Calculated properties

- TaRu [P4/mmm], started as P4/mmm: PBEsol density of states within about 0.2 eV of the Fermi level 0.985 states/eV per atom, mean Fermi velocity 4.978 10⁵ m/s
- thortveitite-type Ca2As2O7 [C2/m]: PBEsol volume 14.5 Å³/atom
- ZnSn3O4 [No. 25]: HSEsol computed smallest direct gap 2.340 eV
- ZrSn2S6, isolated sheet, using the TiSn2S6 cell parameters: PBE electron affinity 5.60 eV
- InBaF3 [No. 221]: SevenNet-0 (machine-learned potential) formation energy -2.44 eV/atom
- K2NiF4-type barium orthostannate, (110) in-plane biaxial strain of -1.5%: MACE-MPA-0 (machine-learned potential) energy relative to the unstrained cell 5.090 meV/atom, mean in-plane stress, positive in tension -3.274 GPa
- MnFe2Ni9 [No. 65], (100) in-plane biaxial strain of +1.5%: PBEsol density of states within about 0.4 eV of the Fermi level 0.842 states/eV per atom, spin polarisation near the Fermi level -35.87 %, largest spin moment on one atom 3.273 μB, energy relative to the unstrained cell 6.195 meV/atom, mean in-plane stress, positive in tension 6.130 GPa
- CdZnO2 [No. 160], (0001) in-plane biaxial strain of -1%: PBEsol energy relative to the unstrained cell 1.470 meV/atom, mean in-plane stress, positive in tension -1.588 GPa
- Hf2SnS3Se3, isolated sheet: LDA (remark: doubtful) ionization energy 6.15 eV
- CdZn4O5 [No. 119]: HSE06 computed band gap 1.86 eV
- Li7Mg [No. 187], (0001) in-plane biaxial strain of +0.8%: MEAM (force field) energy relative to the unstrained cell 0.259 meV/atom, mean in-plane stress, positive in tension 0.246 GPa
- In2Hf2O5Se2 [No. 139], 4 GPa: PBEsol density of states within about 0.4 eV of the Fermi level 0.259 states/eV per atom